When MgNi2O4 (Imma, no. 74) is calculated with r2SCAN+U, the magnetic moment is 0.00 Bohr magnetons per atom.
When the (110) surface of Li4Hg2Al2SiS9 (C2) is calculated with DFT-r2SCAN (remark: may be polar), the γ_surf is 0.51 J/m².
We ran DFT-r2SCAN on La8Ti8WTcSb6O48 (P312) (remark: the magnetic order is undecided) and found that its magnetic moment is 0.04 Bohr magnetons per atom.
We ran DFT-r2SCAN on K2Si2H7 (R3, no. 146) and found that its formation enthalpy is -0.15 eV atom⁻¹.
We ran r2SCAN+rVV10 on MgZn5Ga3Sb3N12 (Pc, no. 7) and found that its formation enthalpy is -0.29 eV atom⁻¹.
As measured, Sn2Nb2O7 (pyrochlore, Fd-3m) has a band gap of 2.4 eV. When Sn2Nb2O7 (I-42d) is calculated with DFT-HSE06, the calculated Eg is 1.17 eV.
When BaTi4O6 (P4/mmm, no. 123) is calculated with PET-OMat corrected by r2SCAN+U, by classical dynamics, the O diffusion activation energy Ea (2% of O sites vacant, MD with a DFT-corrected MLIP) is 0.98 eV, the log10 of the O tracer diffusion coefficient (or its upper bound) at 1200 K with 2% O vacancies, from MD with a DFT-corrected potential is -7.65 cm²/s and the log O-ion conductivity (or upper bound) at 1200 K with 2% O vacancies is -1.94 log₁₀ of S/cm.
When LiHfPd (I4mm, no. 107) is calculated with DFT-r2SCAN, the formation enthalpy is -0.46 eV atom⁻¹.
When Y2BiO2 (I4/mmm) is calculated with r2SCAN+rVV10, the formation enthalpy is -2.99 eV atom⁻¹.
When the (20-23) surface of Mo2Tc2C3 (P63/mmc) is calculated with DFT-r2SCAN, the γ_surf is 3.32 J/m².
When MgRu2Ge2 (I4/mmm) is calculated with DFT-r2SCAN, the average volume per atom is 14.7 Å³ per atom.
When N on O's site in LaAu3O6 (C2/c) is calculated with the study of a defect (r2SCAN, against HSE06's band edges), the defect formation energy at mid-gap under the most favorable growth conditions is 3.95 eV.